compound & case & functional & remark & result \\
\hline
gaseous GeMe3(OSiH3) & name: trimethyl(siloxy)germane & binary-encounter-Bethe (BEB) theory on Hartree-Fock orbitals with an ωB97M-V threshold & this method missed its lab check & peak total electron-impact ionization cross section 17.0 Å² \\
gaseous Ag(allyl) & name: (allyl)silver & binary-encounter-Bethe (BEB) theory on G0W0 levels//ωB97X-D3(BJ) & not checked against measurements & peak total electron-impact ionization cross section 14.9 Å²; electron energy at the peak of the ionization cross section 74 eV \\